DFT results

| Formula | Symmetry | Method | Remark | Result |
|---|---|---|---|---|
| PtPd2Ni2 | No. 71 | r2SCAN meta-GGA | - | absorption cross section per particle volume (C_abs/V) for a small sphere immersed in water, 400 to 700 nm 15 μm²/μm³; absorption cross section per particle volume (C_abs/V) for a small sphere immersed in water, 700 to 1350 nm 2.9 μm²/μm³ |
| ZnPt2Sc | No. 123 | r2SCAN meta-GGA | metallic, and in good metals electrons carry most of the heat | bulk-to-shear modulus ratio 3.03; compressional wave velocity 4.31 km/s; transverse sound velocity 2.06 km/s; average speed of sound 2.32 km/s; Debye temperature 275 K; κ_min 0.74 W/m·K |